Relaxed structures from a DFT study of In on Ge's site next to interstitial Li in Ge (Fd-3m); at the measured lattice

They can include metastable forms, forms that only their symmetry keeps from distorting, and reference structures, such as a clean host or a free molecule. Many lattices were held, and may come from another functional. Learned potentials proposed many of the starting structures, and made any amorphous part.

A supercell with the defect (439 Ge and 1 In atoms, charge -1), relaxed in r2SCAN:
440
Lattice="-14.1427 8.4867 16.9735 -8.4855 -16.9732 -14.1446 5.6571 -5.6578 22.6313" pbc="T T T"
Ge -7.777 -13.436 -10.608
Ge -12.021 -14.853 -9.194
Ge -7.778 -16.267 -7.78
Ge -10.608 -13.442 -7.774
Ge -6.363 -17.681 -6.364
Ge -9.193 -14.854 -6.362
Ge -12.022 -12.022 -6.364
Ge -6.363 -12.022 -6.364
Ge -13.436 -13.437 -4.951
Ge -7.779 -13.437 -4.95
Ge -10.608 -10.608 -4.951
Ge -4.95 -10.608 -4.95
Ge -12.022 -14.851 -3.536
Ge -6.365 -14.851 -3.535
Ge -14.85 -12.022 -3.536
Ge -9.194 -12.022 -3.536
Ge -12.021 -9.194 -3.536
Ge -6.365 -9.193 -3.536
Ge -3.536 -6.364 -3.535
Ge -7.78 -16.267 -2.122
Ge -10.608 -13.438 -2.122
Ge -4.952 -13.437 -2.121
Ge -13.437 -10.608 -2.123
Ge -7.779 -10.609 -2.122
Ge -10.607 -7.779 -2.122
Ge -4.95 -7.78 -2.122
Ge -2.121 -4.951 -2.122
Ge -6.363 -17.678 -0.706
Ge -9.19 -14.852 -0.707
Ge -12.023 -12.021 -0.709
Ge -6.362 -12.022 -0.706
Ge -14.85 -9.193 -0.707
Ge -9.193 -9.193 -0.707
Ge -3.534 -9.194 -0.706
Ge -6.364 -6.364 -0.707
Ge -3.536 -3.533 -0.709
Ge -10.605 -16.266 0.707
Ge -4.95 -16.266 0.707
Ge -13.436 -13.438 0.706
Ge -7.777 -13.438 0.707
Ge -16.266 -10.608 0.707
Ge -10.613 -10.608 0.7
Ge -4.948 -10.609 0.709
Ge -13.436 -7.781 0.708
Ge -7.779 -7.78 0.705
Ge -2.12 -7.78 0.708
Ge -10.609 -4.951 0.707
Ge -4.951 -4.945 0.7
Ge -2.122 -2.122 0.706
Ge -9.191 -17.68 2.123
Ge -12.021 -14.851 2.122
Ge -6.359 -14.849 2.126
Ge -14.849 -12.021 2.122
Ge -9.204 -12.021 2.11
Ge -3.535 -12.024 2.125
Ge -17.676 -9.194 2.122
Ge -12.021 -9.193 2.121
Ge -6.366 -9.192 2.121
Ge -14.846 -6.367 2.121
Ge -9.192 -6.364 2.122
Ge -3.538 -6.355 2.111
Ge -6.364 -3.534 2.122
Ge -0.707 -3.536 2.123
Ge -3.535 -0.706 2.122
Ge -4.95 -19.095 3.535
Ge -7.778 -16.264 3.537
Ge -10.606 -13.438 3.535
Ge -4.95 -13.434 3.544
Ge -19.091 -10.608 3.536
Ge -13.434 -10.609 3.536
Ge -7.799 -10.612 3.517
Ge -2.126 -10.611 3.546
Ge -21.922 -7.779 3.535
Ge -16.263 -7.779 3.536
Ge -10.608 -7.78 3.536
Ge -4.947 -7.762 3.519
Ge -13.435 -4.951 3.536
Ge -2.121 -4.952 3.536
Ge -7.777 -4.95 3.536
Ge -10.606 -2.121 3.535
Ge -4.949 -2.122 3.536
Ge -2.12 0.707 3.536
Ge -3.514 -14.871 4.929
Ge -6.384 -12.001 4.931
Ge -14.849 -9.194 4.95
Ge -9.192 -9.192 4.95
Ge -3.556 -9.175 4.933
Ge -12.021 -6.364 4.95
Ge -6.365 -6.365 4.949
Ge -9.193 -3.536 4.95
Ge -3.535 -20.509 4.951
Ge -6.359 -17.676 4.954
Ge -9.188 -14.846 4.955
Ge -17.678 -12.024 4.95
Ge -12.019 -12.023 4.951
Ge -20.507 -9.193 4.95
Ge -17.678 -6.365 4.95
Ge -0.713 -6.37 4.956
Ge -14.85 -3.535 4.95
Ge -3.535 -3.537 4.951
Ge -6.364 -0.708 4.95
Ge -0.706 -0.708 4.951
Ge -2.065 -13.497 6.307
Ge -5.009 -10.551 6.308
Ge -10.607 -16.266 6.364
Ge -4.947 -16.256 6.365
Ge -13.435 -13.438 6.365
Ge -7.769 -13.435 6.366
Ge -16.265 -10.608 6.364
Ge -10.605 -10.609 6.365
Ge -19.093 -7.779 6.365
Ge -13.436 -7.779 6.365
Ge -7.798 -7.759 6.368
Ge -2.124 -7.791 6.368
Ge -16.265 -4.95 6.365
Ge -4.949 -4.953 6.365
Ge 0.706 -4.952 6.364
Ge -10.614 -4.945 6.365
Ge -13.437 -2.121 6.365
Ge -7.78 -2.122 6.364
Ge -2.121 -2.123 6.365
Ge -4.951 0.707 6.364
Ge -9.204 -17.691 7.781
Ge -3.536 -17.676 7.78
Ge -12.02 -14.852 7.78
Ge -6.383 -14.872 7.799
Ge -14.848 -12.023 7.78
Ge -9.187 -12.023 7.779
In -3.535 -12.023 7.78
Ge -17.679 -9.193 7.78
Ge -12.019 -9.194 7.78
Ge -6.383 -9.173 7.76
Ge -0.687 -9.175 7.802
Ge -20.506 -6.365 7.779
Ge -14.85 -6.363 7.78
Ge -9.204 -6.354 7.78
Ge -3.534 -6.369 7.78
Ge -17.678 -3.535 7.779
Ge -12.024 -3.532 7.779
Ge -6.363 -3.537 7.78
Ge -0.706 -3.537 7.78
Ge -14.85 -0.707 7.779
Ge -9.193 -0.706 7.78
Ge -3.534 -0.707 7.78
Ge -6.364 2.123 7.78
Ge -4.951 -19.092 9.193
Ge -7.797 -16.284 9.19
Ge -2.124 -16.256 9.191
Ge -5.008 -13.495 9.249
Ge -10.605 -13.436 9.193
Ge -19.093 -10.608 9.194
Ge -13.436 -10.607 9.195
Ge -7.769 -10.61 9.191
Ge -16.265 -7.779 9.194
Ge -10.607 -7.779 9.196
Ge -4.948 -7.789 9.192
Ge 0.725 -7.761 9.191
Ge -19.092 -4.951 9.194
Ge -7.779 -4.951 9.195
Ge -2.122 -4.952 9.194
Ge -13.436 -4.95 9.194
Ge -16.264 -2.123 9.193
Ge -10.608 -2.121 9.194
Ge -4.95 -2.121 9.195
Ge 0.707 -2.122 9.194
Ge -13.436 0.706 9.194
Ge -7.779 0.708 9.193
Ge -2.122 0.706 9.196
Ge -2.065 -10.551 9.253
Ge -3.535 -20.507 10.609
Ge -6.364 -17.68 10.61
Ge -9.192 -14.851 10.611
Ge -3.554 -14.869 10.628
Ge -17.676 -12.019 10.61
Ge -12.021 -12.023 10.609
Ge -6.383 -12.043 10.627
Ge -0.686 -12.001 10.629
Ge -14.85 -9.193 10.609
Ge -9.189 -9.199 10.605
Ge -3.515 -9.173 10.628
Ge -17.678 -6.365 10.609
Ge -12.022 -6.365 10.609
Ge -6.36 -6.37 10.605
Ge -0.705 -6.364 10.611
Ge -14.849 -3.536 10.609
Ge -9.193 -3.535 10.609
Ge -3.536 -3.537 10.609
Ge 2.123 -3.535 10.61
Ge -17.678 -0.707 10.609
Ge -12.021 -0.707 10.609
Ge -6.365 -0.707 10.609
Ge -0.708 -0.708 10.61
Ge -14.846 2.123 10.612
Ge -9.192 2.122 10.609
Ge -7.777 -19.096 12.022
Ge -10.608 -16.266 12.021
Ge -4.946 -16.284 12.04
Ge -13.437 -13.437 12.022
Ge -7.797 -13.432 12.041
Ge -2.122 -13.434 12.011
Ge -16.263 -10.608 12.022
Ge -10.608 -10.607 12.023
Ge -4.948 -10.611 12.011
Ge 0.727 -10.611 12.041
Ge -19.093 -7.779 12.023
Ge -13.436 -7.78 12.022
Ge -7.779 -7.781 12.021
Ge -2.126 -7.759 12.042
Ge -16.264 -4.95 12.023
Ge -10.607 -4.952 12.022
Ge -4.952 -4.951 12.022
Ge 0.706 -4.95 12.022
Ge -13.436 -2.122 12.023
Ge -7.779 -2.122 12.023
Ge -2.123 -2.122 12.023
Ge -16.264 0.708 12.023
Ge -10.607 0.707 12.023
Ge -4.95 0.706 12.022
Ge -13.435 3.536 12.025
Ge -7.779 3.536 12.023
Ge -9.192 -17.68 13.437
Ge -3.536 -17.692 13.449
Ge -12.021 -14.851 13.439
Ge -6.365 -14.853 13.437
Ge -0.71 -14.848 13.432
Ge -14.848 -12.023 13.438
Ge -9.203 -12.023 13.449
Ge -3.535 -12.022 13.433
Ge -17.677 -9.193 13.439
Ge -12.019 -9.194 13.437
Ge -6.359 -9.198 13.433
Ge -0.706 -9.192 13.438
Ge -14.849 -6.365 13.439
Ge -9.189 -6.366 13.437
Ge -3.535 -6.352 13.449
Ge 2.122 -6.365 13.438
Ge -17.679 -3.536 13.438
Ge -12.02 -3.536 13.439
Ge -6.362 -3.536 13.436
Ge -0.706 -3.534 13.439
Ge -14.851 -0.707 13.438
Ge -9.192 -0.707 13.439
Ge -3.534 -0.707 13.438
Ge -12.022 2.123 13.438
Ge -6.364 2.122 13.439
Ge -9.194 4.951 13.438
Ge -2.121 -16.265 14.85
Ge -16.263 -13.438 14.85
Ge -4.95 -13.436 14.849
Ge -2.123 -10.609 14.85
Ge -7.776 -4.95 14.849
Ge -7.778 -16.265 14.852
Ge -10.612 -13.437 14.857
Ge 0.706 -13.438 14.85
Ge -19.093 -10.608 14.851
Ge -13.434 -10.608 14.851
Ge -7.778 -10.608 14.85
Ge -16.265 -7.78 14.851
Ge -10.606 -7.779 14.85
Ge -4.95 -7.78 14.85
Ge 0.706 -7.78 14.852
Ge -13.436 -4.951 14.851
Ge -2.12 -4.944 14.857
Ge -16.266 -2.122 14.852
Ge -10.607 -2.122 14.851
Ge -4.949 -2.122 14.851
Ge 0.708 -2.121 14.851
Ge -13.437 0.708 14.851
Ge -7.779 0.707 14.851
Ge -10.609 3.536 14.852
Ge -13.436 6.364 14.851
Ge -14.849 -14.852 16.266
Ge -9.193 -14.852 16.267
Ge -3.536 -14.85 16.266
Ge -17.677 -12.025 16.263
Ge -12.023 -12.024 16.269
Ge -6.363 -12.023 16.266
Ge -0.707 -12.021 16.266
Ge -14.849 -9.195 16.265
Ge -9.191 -9.195 16.266
Ge -3.534 -9.194 16.266
Ge 2.122 -9.192 16.267
Ge -17.677 -6.364 16.268
Ge -12.02 -6.366 16.265
Ge -6.363 -6.366 16.265
Ge -0.706 -6.364 16.267
Ge -14.849 -3.535 16.268
Ge -9.19 -3.537 16.263
Ge -3.534 -3.534 16.269
Ge 2.122 -3.536 16.267
Ge -12.021 -0.706 16.267
Ge -6.364 -0.707 16.266
Ge -14.848 2.12 16.267
Ge -9.192 2.123 16.268
Ge -12.02 4.95 16.267
Ge -10.607 -16.267 17.68
Ge -13.438 -13.436 17.681
Ge -7.778 -13.438 17.68
Ge -2.122 -13.437 17.68
Ge -16.265 -10.615 17.674
Ge -10.608 -10.608 17.68
Ge -4.95 -10.609 17.68
Ge 0.706 -10.608 17.68
Ge -13.436 -7.779 17.679
Ge -7.779 -7.779 17.68
Ge -2.121 -7.78 17.68
Ge 3.535 -7.779 17.681
Ge -16.263 -4.95 17.682
Ge -10.601 -4.95 17.674
Ge 0.707 -4.952 17.68
Ge -4.951 -4.95 17.68
Ge -13.435 -2.121 17.682
Ge -7.779 -2.121 17.68
Ge -2.123 -2.12 17.681
Ge -10.607 0.707 17.681
Ge -4.951 0.707 17.68
Ge -13.434 3.535 17.681
Ge -7.777 3.536 17.68
Ge -12.02 -14.852 19.096
Ge -14.85 -12.023 19.095
Ge -9.192 -12.023 19.096
Ge -3.535 -12.022 19.096
Ge -17.675 -9.206 19.083
Ge -12.021 -9.193 19.096
Ge -6.363 -9.194 19.095
Ge -0.707 -9.193 19.096
Ge -14.847 -6.367 19.095
Ge -9.192 -6.364 19.095
Ge -3.534 -6.365 19.096
Ge 2.122 -6.364 19.095
Ge -12.009 -3.538 19.084
Ge -6.364 -3.535 19.096
Ge -0.705 -3.536 19.096
Ge -14.855 -0.713 19.101
Ge -9.192 -0.708 19.096
Ge -3.535 -0.705 19.096
Ge -12.023 2.119 19.097
Ge -6.363 2.121 19.096
Ge -16.266 -13.436 20.509
Ge -10.608 -13.437 20.51
Ge -13.437 -10.609 20.509
Ge -7.779 -10.607 20.51
Ge -2.122 -10.608 20.509
Ge -16.267 -7.799 20.49
Ge -10.607 -7.779 20.509
Ge -4.951 -7.778 20.51
Ge 0.707 -7.778 20.508
Ge 3.535 -4.95 20.51
Ge -13.418 -4.947 20.491
Ge -7.78 -4.95 20.509
Ge -2.122 -4.949 20.51
Ge -10.608 -2.122 20.509
Ge -4.951 -2.121 20.509
Ge 0.706 -2.12 20.509
Ge -13.44 0.705 20.511
Ge -7.778 0.706 20.509
Ge -10.609 3.536 20.509
Ge -13.436 6.365 20.509
Ge -14.851 -14.851 21.924
Ge -12.021 -12.023 21.924
Ge -6.365 -12.023 21.925
Ge -14.847 -9.195 21.923
Ge -9.193 -9.194 21.924
Ge -3.537 -9.193 21.925
Ge -12.02 -6.367 21.923
Ge -6.366 -6.365 21.925
Ge -0.708 -6.364 21.924
Ge 4.951 -6.364 21.926
Ge -14.831 -3.557 21.906
Ge -9.193 -3.536 21.925
Ge -3.539 -3.538 21.925
Ge 2.12 -3.535 21.925
Ge -12.026 -0.713 21.929
Ge -6.364 -0.707 21.925
Ge -9.192 2.12 21.925
Ge -12.022 4.951 21.925
Ge -13.436 -13.438 23.338
Ge -16.265 -10.607 23.339
Ge -10.602 -10.615 23.338
Ge -13.417 -7.799 23.342
Ge -7.779 -7.781 23.338
Ge -2.123 -7.779 23.338
Ge -4.951 -4.952 23.337
Ge 0.705 -4.95 23.338
Ge -10.609 -4.95 23.339
Ge -13.447 -2.124 23.342
Ge -7.779 -2.121 23.339
Ge -2.127 -2.128 23.338
Ge -10.61 0.708 23.338
Ge -4.95 0.707 23.338
Ge -7.78 3.537 23.339
Ge -14.829 -6.385 24.734
Ge -14.849 -12.021 24.754
Ge -12.009 -9.205 24.752
Ge -6.363 -9.194 24.753
Ge -9.193 -6.365 24.754
Ge -3.534 -6.365 24.753
Ge -12.026 -3.536 24.754
Ge -6.364 -3.536 24.754
Ge -0.706 -3.537 24.754
Ge -9.195 -0.707 24.754
Ge -3.535 -0.707 24.755
Ge -12.011 2.134 24.755
Ge -6.365 2.122 24.754
Ge -13.436 -10.608 26.167
Ge -10.608 -7.78 26.166
Ge -7.78 -4.951 26.166
Ge -2.12 -4.951 26.167
Ge -13.446 -4.948 26.166
Ge -10.611 -2.122 26.167
Ge -4.951 -2.122 26.166
Ge -7.781 0.707 26.167
Ge -10.601 3.542 26.167
Ge -14.853 -9.189 27.578
Ge -12.024 -6.36 27.578
Ge -6.364 -6.365 27.582
Ge -9.193 -3.535 27.583
Ge -3.536 -3.536 27.582
Ge -12.019 -0.705 27.584
Ge -6.364 -0.706 27.583
Ge -9.19 2.122 27.582
Ge -13.436 -7.778 28.994
Ge -10.607 -4.951 28.996
Ge -4.951 -4.95 28.996
Ge -7.778 -2.122 28.996
Ge -2.122 -2.121 28.995
Ge -10.605 0.707 28.996
Ge -4.95 0.707 28.996
Ge -12.009 -3.535 30.423
Ge -6.364 -3.536 30.411
Ge -9.191 -0.707 30.411
Ge -3.535 -0.707 30.411
Ge -10.602 -2.121 31.831
Ge -4.95 -2.123 31.825
Ge -7.779 0.708 31.824
Ge -10.608 3.536 31.824
Ge -6.363 -0.707 33.241
Ge -9.193 2.123 33.24
Ge -4.951 0.708 34.655
Ge -9.193 -0.707 36.069
